{"formula": "RbZn3ScS5", "sg": "R3m, rhombohedral", "xc": "DD-r2SCANH with spin-orbit coupling", "theoretical band gap [eV]": 3.29}
{"formula": "CsAlS2", "sg": "P-43m, cubic", "xc": "DD-RSH-CAM with spin-orbit coupling", "theoretical band gap [eV]": 5.98}
{"formula": "Pb3Se2Br2", "sg": "C2/m, monoclinic", "xc": "HSEsol", "theoretical band gap [eV]": 1.57, "measured": "Pb3Se2Br2 (cubic): band gap 1.48 eV"}
{"formula": "Pb2ThGe2O8", "sg": "P3, trigonal", "xc": "hybrid DFT (HSE06)", "theoretical band gap [eV]": 3.80}